Computed values

## bare rutile-phase TiO<sub>2</sub> (110) substrate, surface O atom (bonded to H and 2 Ti; level with the adsorbate-free surface's top heavy atom) beside the adsorbed product of the step H2 → H* + H* (H2 dissociates at a bond to H), 0.87 nm⁻² coverage
HSE06 ΔSCF on r2SCAN+rVV10 geometries results
remark: the product may have lower forms
core-level O 1s binding energy (from the vacuum level of the adsorbate-free surface, calibrated to one measured line): 537.32 eV
core-level O 1s binding-energy shift (relative to the substrate's own line): 1.17 eV